wurtzite AlN (space group P63mc), Fe on Al's site, charge -1, spin 2, about Cs symmetry, nucleus: N with 3 Al at 1.84 to 1.85 Å and 1 Fe at 2.04 Å, 2.04 Å from the atom with the most spin, mean of 2 alike / DFT-HSE06 / isotropic ¹⁴N hyperfine coupling a: 1.80 MHz / axial ¹⁴N hyperfine coupling b (A∥ = a + 2b): 0.45 MHz / quadrupole coupling eQVzz/h of ¹⁴N: -0.10 MHz / field-gradient asymmetry η: 0.55 / net spin on the atom (in its Voronoi cell): 0.061 electrons / net s spin on the atom (in its PAW sphere): 0.002 electrons